Simulation summary

We ran DFT-PBEsol on the (100) surface of Tc2P3 (space group C2/m) (15.3 Å film) and found that its specific surface energy is 1.41 J/m2. When monoclinic RuCo<sub>2</sub>Ni<sub>2</sub>Al<sub>5</sub>(11-20) (space group Cm) (6.1 Å film) is calculated with DFT-PBEsol, the specific surface energy is 2.13 J/m2. We ran DFT-PBEsol on hexagonal lanthanum oxysulfide(11-20) (8.0 Å film) and found that its specific surface energy is 0.96 J/m2. We ran MACE-MPA-0 (machine-learned potential) on monoclinic TaPt<sub>2</sub>Se<sub>3</sub>Te<sub>3</sub>(010) (space group Cm) (5.8 Å film) and found that its specific surface energy is 0.50 J/m2. We ran r²SCAN+rVV10 on hexagonal Ba<sub>3</sub>CrN<sub>3</sub>(0001) (space group P6<sub>3</sub>/m) (5.4 Å film) and found that its specific surface energy is 0.66 J/m2. When the (10-10) surface of La4In3 (space group R-3) (8.4 Å film) is calculated with r²SCAN+SOC (remark: doubtful: it includes the strain energy of another functional's geometry), the specific surface energy is 0.81 J/m2. When a (11-20)-oriented surface of hexagonal calcium nitride chloride (Ca<sub>2</sub>NCl) (space group P6<sub>3</sub>/mmc) (7.2 Å film) is calculated with r²SCAN+D3(BJ) (remark: doubtful: it includes the strain energy of another functional's geometry), the specific surface energy is 1.15 J/m2. When tetragonal In<sub>4</sub>AlP<sub>3</sub>Sb<sub>2</sub>(100) (space group I-4m2) (4.3 Å film) is calculated with PET-OMat-S (machine-learned potential), the specific surface energy is 0.41 J/m2.